Simulation summary

| compound | space group | system | method | remark | Hf-177 isotropic HFCC [MHz] | axial part (A∥ − A_iso)/2 of the ¹⁷⁷Hf hyperfine tensor [MHz] |
|---|---|---|---|---|---|---|
| monoclinic hafnium oxide | P2_1/c, #14 | Zr dopant on a Hf site, charge -1, spin 1/2, about C1 symmetry, nucleus: Hf with 7 O at 2.07 to 2.25 Å, 3.32 Å from the atom with the most spin | PBEsol on HSE06 geometries | hardly checked against measurements for such a metal; the orbital term is left out, and may be large; the isotropic part lacks core polarization | -6.67 | 3.21 |